Simulation summary

monoclinic TaV3Fe4P4 in Pm was studied in r2SCAN, where its mean distance from V to its 15 nearest neighbours equals 2.721 Å and its mean distance from Ta to its 15 nearest neighbours equals 2.749 Å.